{"formula": "ZnO", "case": "Ba-for-Zn substitution, neutral, defect concentration 1 × 10²⁰ cm⁻³", "xc": "r²SCAN + T-matrix and Boltzmann transport", "remark": "this method missed its lab check; may not be converged in the phonon mesh", "in-plane (⊥ c) lattice thermal conductivity at 300 K [W/m·K]": 24.0, "lattice contribution to the thermal conductivity in the c direction at 300 K [W/m·K]": 28.3}
{"formula": "[Cu(C₃H₄N₂)₃]⁺ in aqueous solution", "case": "trigonal planar, singlet, ligand bound by 3 ring N, protonated at ring N ×3; ligand, in any protonation state: imidazole", "xc": "ωB97M-V/SMD//B3LYP-D4 with no outer waters", "IAO net charge q(Cu) [e]": 0.71, "mean intrinsic atomic orbital charge per imidazole ligand [e]": 0.10, "intrinsic atomic orbital (IAO) charge of the most positive hydrogen [e]": 0.372}
{"formula": "(101)-oriented alpha-cristobalite SiO₂ with 4.9 Q3 Si-OH surface sites per nm²", "case": "band of the rock of CH3 bonded to Si (mixed with the antisymmetric Si-C stretch of CH3 bonded to Si; the 2nd highest in wavenumber of 3 such; 2 modes per cell) at the reacting site before the step O-SiMe3* + Si2Cl6 → O-Si(SiCl3)Cl2* + SiMe3Cl (earlier: SiMe3(NMe2) binds at O-H and loses NMe2 as HNMe2; SiCl3 = trichlorosilyl), A_cell = 1.6 nm²", "xc": "r²SCAN+rVV10", "contrib. of named motion to band [%]": 58}
{"formula": "amorphous SiO2 on amorphous InGaZnO4", "case": "added O atom (bonded to 1 O at 1.43 Å and 1 Si at 1.65 Å with an angle of 107°; 1.6 Å into the amorphous SiO2 from the interface) at interstitial O (charge 0; 1.6 Å into the amorphous SiO2 from the interface) in a stack", "xc": "HSE06", "remark": "one small model of the interface", "ground-state IAO charge of O [e]": -0.47}
{"formula": "orthorhombic Hf0.5Zr0.5O2 between W(001) electrodes", "case": "O atom (bonded to 1 Hf at 2.04 Å and 2 Zr at 2.15 to 2.16 Å; 3.3 Å from the defect's centre; 3.6 Å into the orthorhombic Hf0.5Zr0.5O2 from the electrode's outer plane that the polarization points towards) at an O vacancy (2.0 Å into the orthorhombic Hf0.5Zr0.5O2 from the electrode's outer plane that the polarization points towards) in a stack", "xc": "PBEsol ΔSCF on r²SCAN geometries", "remark": "atoms' shifts narrowly missed their lab check; one small model of the interface", "defect-induced shift in the O 1s binding energy of the same atom [eV]": -0.43, "ΔE_B^initial(O 1s) vs. the same atom without the defect [eV]": -0.41, "contribution of final-state screening to the oxygen 1s XPS shift compared with the same atom without the defect [eV]": -0.02}
{"formula": "Ia-3 In₂O₃ containing 1.9×10²¹ Se atoms/cm³ in place of 4.17% of the O atoms", "case": "periodic neutral impurities, r2SCAN lattice of the undoped host, spin-orbit coupling neglected", "xc": "LAK on r²SCAN geometries", "remark": "not checked against measurements", "doping-induced shift of the lowest sublevel of the split valence band edge [eV]": -0.134, "SW of the lowest VBM sublevel [%]": 19, "doping-induced shift of the second-lowest VBM-derived level [eV]": -0.013, "spectral weight of the second-lowest sublevel of the split valence band edge [%]": 61, "doping-induced shift of the third-lowest split valence band edge level [eV]": 0.684, "spectral weight of the third-lowest component of the split valence band edge [%]": 7}
{"formula": "the reaction Ru(tmm)(CO)3* → Ru(CH2C(CH)CH2)(CO)3* + H* on Ru(10-15) precovered with 8.9 CO per nm²", "case": "1.69 nm² cell, tmm: trimethylenemethane", "xc": "rev-vdW-DF2", "remark": "this method missed its lab check on clean surfaces' barriers", "transition-state energy referenced to the vapour-phase reactant [eV]": -1.71, "difference in gas-referenced transition-state energy between the covered and clean surfaces (covered − clean) [eV]": 2.36}
{"formula": "monoclinic HfO₂", "sg": "No. 14", "case": "Sr-for-Hf substitution adjacent to a Ti-for-Hf substitution, charge state -1, total spin 1/2, approximate point group C1", "xc": "HSE06", "remark": "this charge is never the stable one", "total spin population on the Hf atoms [electrons]": -0.02, "total spin population on the O atoms [electrons]": 1.03, "total spin population on the Sr atoms [electrons]": 0.01, "total spin population on the Ti atoms [electrons]": -0.02}
{"formula": "sinoite (Si₂N₂O)", "case": "vanadium-for-Si substitution, net magnetization 1 μB (q = 0), 2 μB (q = -1)", "xc": "HISS", "remark": "this method missed its lab check", "(-1/0) acceptor level above the valence band [eV]": 3.43, "(-1/0) acceptor level below the conduction band [eV]": 4.00}
{"formula": "Si DB (three Si back bonds) with the DB atom replaced by B near the HfO₂/Si(001) interface", "case": "bottom interface Si(001)/HfO₂, no. 2, 0.7 Å on the Si side", "xc": "TASK", "remark": "one site in one model; one charge is only metastable; the same calculation in HSE06 missed its lab check", "Fermi energy relative to the Si VBM at which charge states -1 and -2 are equally stable [eV]": 1.06}
{"formula": "zinc-blende ZnSe", "sg": "F-43m", "case": "Ir on Zn's site", "xc": "r²SCAN with HSE06 band edges", "highest thermodynamically stable charge state [e]": 2, "lowest stable charge state [e]": -1}
{"formula": "a 6-atom Re cluster on Ti(0001)", "case": "lowest form found, unreacted with the surface", "xc": "PBEsol", "remark": "the same calculation in r2SCAN+rVV10 missed its lab check; a larger cell may hold a lower, longer shape; the program warned about an electronic state; the slab's magnetism may be an artefact", "excess energy per atom relative to the bulk metal [eV]": 0.90, "average energy per atom needed to remove all atoms of the cluster from the surface to vacuum as free atoms [eV]": 7.89, "binding energy relative to separate adsorbed clusters of 4 and 2 atoms (positive if bound) [eV]": 1.02, "binding energy relative to separate adsorbed clusters of 3 and 3 atoms (positive if bound) [eV]": 1.14}